Computed values

Co3RuGe3Si [R3, no. 146], neutral germanium vacancy, 32-atom cell, from the pure elements by PET-OMat-S (machine-learned potential) -> formation enthalpy 1.65 eV
HgZn3STe3 [P3m1], neutral Zn-on-Te antisite (next to 4 Zn), 32-atom cell, from the pure elements by r²SCAN (remark: doubtful) -> formation enthalpy 3.43 eV
Cd3STe2 [P3m1, no. 156], neutral cadmium vacancy (site 6 of 6), 48-atom cell, from the pure elements by MACE-MPA-0 (machine-learned potential) -> formation enthalpy 1.71 eV
Nb2Ti3CN4 [I4mm, no. 107], neutral carbon vacancy, 50-atom cell, from the pure elements by HSE06 (remark: doubtful: it includes the strain energy of another functional's geometry) -> formation enthalpy 0.33 eV
CaMg6In4 [P-6m2], neutral In vacancy (6-fold site), 33-atom cell, from the pure elements by SCAN+rVV10 (remark: doubtful: it includes the strain energy of another functional's geometry) -> formation enthalpy 1.22 eV
Sc4PdAg3 [P4/mmm], neutral Sc vacancy (8-fold site), 32-atom cell, from the pure elements by r²SCAN -> formation enthalpy 2.02 eV
Mg2Ga [R32], neutral B interstitial, 24-atom cell, Ga-rich by r²SCAN (remark: doubtful) -> formation enthalpy 1.13 eV
RuW2Ta2 [I4/mmm, no. 139], neutral ruthenium vacancy, 25-atom cell, from the pure elements by SevenNet-l3i5 (machine-learned potential) -> formation enthalpy 2.06 eV
ordered Ga0.2Al0.8N [Cm, no. 8], neutral gallium vacancy, 50-atom cell, from the pure elements by HSE06 -> formation enthalpy 7.82 eV
In2Na2SiS6 [Cc, no. 9], neutral sulfur self-interstitial, 44-atom cell, from the pure elements by r2SCAN+D3(BJ) (remark: doubtful: it includes the strain energy of another functional's geometry) -> formation enthalpy 0.76 eV
HfTaNbC3 [P4mm], neutral Hf vacancy (site 1 of 2), 48-atom cell, from the pure elements by HSE06 (remark: doubtful: it includes the strain energy of another functional's geometry) -> formation enthalpy 7.58 eV
Ga2Mg2S5 [P-3m1, no. 164], neutral sulfur-on-gallium antisite, 36-atom cell, from the pure elements by MACE-MPA-0+D3(BJ) (machine-learned potential) -> formation enthalpy 3.18 eV